Calculations on the aqueous half-reaction [RuO4] + e⁻ ⇌ [RuO4]⁻ with LC-ωPBE-D3(BJ)/SMD//B3LYP-D4 with no outer waters and a literature proton hydration energy (remark: the same calculation in ωB97M-V/SMD missed its lab check; the method's mean absolute error on like measurements is 0.44 V) yield a standard reduction potential vs SHE of 1.36 V.
Calculations on the aqueous-phase cathodic half-reaction [VOF(H₂O)₄]⁺ + H⁺ + e⁻ → [VF(OH)(H₂O)₄]⁺ with PBE0-D3(BJ)/SMD//B3LYP-D4 with 12 explicit outer waters (remark: the method's mean absolute error on like measurements is 0.19 V) yield a standard reduction potential vs SHE of 0.59 V.
With r2SCAN-D4/SMD//B3LYP-D4 with no outer waters, we obtain for the aqueous half-reaction [MoOF3(OH)(H2O)] + H⁺ + e⁻ ⇌ [MoOF3(H2O)2] (remark: the same calculation in ωB97M-V/SMD missed its lab check; the method's mean absolute error on like measurements is 0.26 V) a standard reduction potential vs SHE of 0.19 V.
With ωB97M-V/C-PCM//B3LYP-D4 with no outer waters and a literature proton hydration energy, we obtain for the aqueous half-reaction [CeF4(H2O)4] + e⁻ ⇌ [CeF4(H2O)2]⁻ + 2 H2O (remark: the same calculation in ωB97M-V/SMD missed its lab check) a standard reduction potential vs SHE of 0.52 V.
Calculations on the aqueous half-reaction [Ce(H2O)9]⁴⁺ + e⁻ ⇌ [Ce(H2O)8]³⁺ + H2O with r2SCAN-D4/SMD//B3LYP-D4 with 12 explicit outer waters (remark: the method's mean absolute error on like measurements is 0.30 V; Ce's f orbital was held fixed, which can move it by several kJ/mol) yield a standard reduction potential vs SHE of 1.16 V.
Calculations on the aqueous-phase cathodic half-reaction [Ni(OH)₂(H₂O)₄]⁺ + H⁺ + e⁻ → [Ni(OH)(H₂O)₅]⁺ with ωB97M-V/C-PCM//B3LYP-D4 with no outer waters (remark: the same calculation in ωB97M-V/SMD missed its lab check) yield a standard reduction potential vs SHE of 2.40 V.
With ωB97M-V/SMD//B3LYP-D4 with no outer waters and a literature proton hydration energy, we obtain for the aqueous half-reaction [Ru(C6H5N3)(H2O)5]³⁺ + e⁻ ⇌ [Ru(C6H5N3)(H2O)5]²⁺ (ligand, in any protonation state: benzotriazole) (remark: this method missed its lab check; the method's mean absolute error on like measurements is 0.49 V) a standard reduction potential vs SHE of 1.13 V.
Calculations on the aqueous half-reaction [Ru(NH3)5(H2O)]³⁺ + e⁻ ⇌ [Ru(NH3)5(H2O)]²⁺ with PBE0-D3(BJ)/SMD//B3LYP-D4 with 12 explicit outer waters (remark: the method's mean absolute error on like measurements is 0.19 V) yield a standard reduction potential vs SHE of 0.11 V.
Calculations on the aqueous half-reaction [Co(C5H7O2)(H2O)4]²⁺ + e⁻ ⇌ [Co(C5H7O2)(H2O)4]⁺ (ligand, in any protonation state: acetylacetonate) with r2SCAN-D4/SMD//B3LYP-D4 with no outer waters and a literature proton hydration energy (remark: the same calculation in ωB97M-V/SMD missed its lab check; the method's mean absolute error on like measurements is 0.26 V; a ligand is largely a radical, so the oxidation state is only formal) yield a standard reduction potential vs SHE of 1.36 V.
With r2SCAN-D4/SMD//B3LYP-D4 with no outer waters and a literature proton hydration energy, we obtain for the aqueous half-reaction [Pd(OH)4(H2O)2] + 2 e⁻ ⇌ [Pd(OH)4]²⁻ + 2 H2O (remark: the same calculation in ωB97M-V/SMD missed its lab check; the method's mean absolute error on like measurements is 0.26 V) a standard reduction potential vs SHE of 0.42 V.
With r2SCAN-D4/SMD//B3LYP-D4 with 12 explicit outer waters, we obtain for the aqueous-phase cathodic half-reaction [Mo(OH)₃(H₂O)₃]⁺ + H⁺ + e⁻ → [Mo(OH)₂(H₂O)₄]⁺ (remark: the method's mean absolute error on like measurements is 0.30 V) a standard reduction potential vs SHE of -0.22 V.
With r2SCAN-D4/SMD//B3LYP-D4 with 12 explicit outer waters, we obtain for the aqueous half-reaction [Cu(C3H5NO2S)(H2O)3] + e⁻ ⇌ [Cu(C3H5NO2S)(H2O)]⁻ + 2 H2O (ligand, in any protonation state: L-cysteinate) (remark: the method's mean absolute error on like measurements is 0.30 V) a standard reduction potential vs SHE of -0.40 V.
With ωB97M-V/SMD//B3LYP-D4 with 12 explicit outer waters, we obtain for the one-electron reduction of [MnCl₂(H₂O)₄]⁺ to [MnCl₂(H₂O)₄] in aqueous solution (remark: the method's mean absolute error on like measurements is 0.19 V) a standard reduction potential vs SHE of 1.67 V.
Calculations on the aqueous half-reaction [Ce(HO2)(H2O)7]³⁺ + e⁻ ⇌ [Ce(HO2)(H2O)6]²⁺ + H2O (ligand, in any protonation state: peroxide) with LC-ωPBE-D3(BJ)/SMD//B3LYP-D4 with no outer waters and a literature proton hydration energy (remark: the same calculation in ωB97M-V/SMD missed its lab check; the method's mean absolute error on like measurements is 0.44 V) yield a standard reduction potential vs SHE of 2.16 V.
Calculations on the aqueous half-reaction [Cu(C2H4NO2)2(H2O)] + e⁻ ⇌ [Cu(C2H4NO2)2]⁻ + H2O (ligand, in any protonation state: glycinate) with ωB97M-V/C-PCM//B3LYP-D4 with no outer waters and a literature proton hydration energy (remark: the same calculation in ωB97M-V/SMD missed its lab check) yield a standard reduction potential vs SHE of -0.40 V.
With LC-ωPBE-D3(BJ)/SMD//B3LYP-D4 with no outer waters and a literature proton hydration energy, we obtain for the aqueous half-reaction [Co(OH)(H2O)5]²⁺ + e⁻ ⇌ [Co(OH)(H2O)5]⁺ (remark: the same calculation in ωB97M-V/SMD missed its lab check; the method's mean absolute error on like measurements is 0.44 V) a standard reduction potential vs SHE of 1.82 V.
Calculations on the aqueous half-reaction [VOCl2(OH)(H2O)2] + H⁺ + e⁻ ⇌ [VOCl2(H2O)3] with PBE0-D3(BJ)/SMD//B3LYP-D4 with no outer waters (remark: the same calculation in ωB97M-V/SMD missed its lab check; the method's mean absolute error on like measurements is 0.38 V) yield a standard reduction potential vs SHE of 1.30 V.
With ωB97M-V/SMD//B3LYP-D4 with 12 explicit outer waters, we obtain for the aqueous half-reaction [Co(C3H4N2)(H2O)5]³⁺ + e⁻ ⇌ [Co(C3H4N2)(H2O)5]²⁺ (ligand, in any protonation state: pyrazole) (remark: the method's mean absolute error on like measurements is 0.19 V) a standard reduction potential vs SHE of 1.68 V.
Calculations on the aqueous half-reaction [Co(OH)4(H2O)2]⁻ + H⁺ + e⁻ ⇌ [Co(OH)3(H2O)]⁻ + 2 H2O with PBE0-D3(BJ)/SMD//B3LYP-D4 with no outer waters (remark: the same calculation in ωB97M-V/SMD missed its lab check; the method's mean absolute error on like measurements is 0.38 V) yield a standard reduction potential vs SHE of 1.96 V.
With ωB97M-V/SMD//B3LYP-D4 with 12 explicit outer waters, we obtain for the aqueous half-reaction [FeCl3(H2O)3] + e⁻ ⇌ [FeCl3(H2O)3]⁻ (remark: the method's mean absolute error on like measurements is 0.19 V) a standard reduction potential vs SHE of 0.90 V.
Calculations on the aqueous half-reaction [Cu(C7H5O2)(H2O)5]⁺ + e⁻ ⇌ [Cu(C7H5O2)(H2O)2] + 3 H2O (ligand, in any protonation state: benzoate) with ωB97M-V/SMD//B3LYP-D4 with no outer waters and a literature proton hydration energy (remark: this method missed its lab check; the method's mean absolute error on like measurements is 0.49 V) yield a standard reduction potential vs SHE of 0.57 V.
Calculations on the aqueous [Sn(OH)₃(H₂O)₃]⁺/[Sn(OH)₃]⁻ redox couple (2 e⁻, 3 H₂O released on reduction) with DLPNO-CCSD(T)/CBS//B3LYP-D4 plus ωB97M-V/SMD solvation with no outer waters and a literature proton hydration energy (remark: the same calculation in ωB97M-V/SMD missed its lab check; the method's mean absolute error on like measurements is 0.29 V) yield a standard reduction potential vs SHE of 0.03 V.
Calculations on the aqueous half-reaction [Cu(CH3O3S)(H2O)5]⁺ + e⁻ ⇌ [Cu(CH3O3S)(H2O)3] + 2 H2O (ligand, in any protonation state: methanesulfonate) with r2SCAN-D4/SMD//B3LYP-D4 with no outer waters and a literature proton hydration energy (remark: the same calculation in ωB97M-V/SMD missed its lab check; the method's mean absolute error on like measurements is 0.26 V) yield a standard reduction potential vs SHE of 0.19 V.
With LC-ωPBE-D3(BJ)/SMD//B3LYP-D4 with no outer waters and a literature proton hydration energy, we obtain for the aqueous half-reaction [RuF2(H2O)4]²⁺ + e⁻ ⇌ [RuF2(H2O)4]⁺ (remark: the same calculation in ωB97M-V/SMD missed its lab check; the method's mean absolute error on like measurements is 0.44 V) a standard reduction potential vs SHE of 1.70 V.